Crystal  Case  Method  Remark  Result
amorphous InGaZnO4 (cooled at 270 K/ps)  Ga atom (bonded to 4 O; 3.16 Å from the defect) at interstitial H (charge +1; as a hydroxyl; nearest metals Ga at 2.4 Å, Zn at 2.5 Å, Ga at 3.2 Å, Ga at 3.3 Å and In at 3.4 Å)  DFT-r2SCAN  such values missed their lab check; a learned potential made the glass; the sign means little, as η is near 1  C_Q (e²qQ/h) of ⁷¹Ga -9.6 MHz; asymmetry ηQ of the quadrupole coupling tensor 0.95
amorphous indium gallium zinc oxide with an atomic ratio of In:Ga:Zn = 1:2:1  Ga atom (bonded to 5 O; 3.38 Å from the defect) at interstitial H (charge -1; as H on metal; nearest metals Zn at 1.7 Å, Ga at 1.9 Å, Zn at 2.4 Å, Ga at 2.5 Å and In at 3.4 Å)  HSE06 on r²SCAN geometries  such values missed their lab check; a learned potential made the glass; usually not the lowest form at this charge  C_Q (e²qQ/h) of ⁷¹Ga 17.9 MHz